{"formula": "La2Mg4RhAg", "sg": "Amm2", "xc": "r2SCAN meta-GGA", "elastic tensor component C44 [GPa]": 20.4, "elastic tensor component C55 [GPa]": 28.9, "elastic tensor component C66 [GPa]": 42.1}
{"formula": "double hexagonal close-packed Y", "xc": "r2SCAN meta-GGA", "elastic tensor component C11 [GPa]": 72.4, "elastic tensor component C12 [GPa]": 29.1, "elastic tensor component C13 [GPa]": 16.6, "elastic tensor component C33 [GPa]": 80.7, "elastic tensor component C44 [GPa]": 23.4}
{"formula": "C18H16CdN14O2", "sg": "P-1", "xc": "r2SCAN+rVV10", "elastic tensor component C45 [GPa]": 8.2, "elastic tensor component C46 [GPa]": 3.8, "elastic tensor component C56 [GPa]": 1.0}
{"formula": "NaLiB4O7", "sg": "No. 43", "xc": "r2SCAN meta-GGA", "elastic tensor component C44 [GPa]": 66.6, "elastic tensor component C55 [GPa]": 49.4, "elastic tensor component C66 [GPa]": 62.2}